Calculated properties

| Formula | System | Method | Remark | Initial-state O 1s binding-energy shift (relative to its element's mean in the defect-free film) [eV] | Initial-state O 1s binding-energy shift (relative to the same atom without the defect) [eV] |
|---|---|---|---|---|---|
| underdense amorphous InGaZnO4 of density 5.24 g/cm³ | O atom (bonded to 1 In and 2 Ga; 3.33 Å from the defect) at interstitial H (charge +1; as a hydroxyl; nearest metals Ga at 2.5 Å, Zn at 2.5 Å, Zn at 2.9 Å, In at 3.1 Å and In at 3.4 Å) | r²SCAN | not checked against measurements; a learned potential made the glass; without the cell's charged background, about 0.2 eV higher per unit of positive charge; with the core hole its sign may differ | 0.00 | -0.03 |